First-principles data

layered h-GaN (constrained flat) doped with 4.17 cat.% Zn and with O on 4.17% of the anion sites, stress-free, one quasi-random Ga46Zn2N46O2 cell; DFT-LDA (remark: not checked against measurements); lattice parameter a 3.281 Å; c lattice parameter 4.674 Å
Al-doped rutile TiO₂ with 2 Al replacing Ti and 1 O vacancy per 16 formula units, lowest arrangement found, (101) film at 0% biaxial strain, space group Fmm2, the ideal rutile cell's axes; DFT-LDA (remark: not checked against measurements; functionals give different space groups; for one orientation of the dopants); lattice parameter a 4.536 Å; b-axis length 4.536 Å; unit cell parameter c 2.912 Å; V/Z 29.96 Å3; maximum deviation from 90° of the angles between lattice vectors 1.1 deg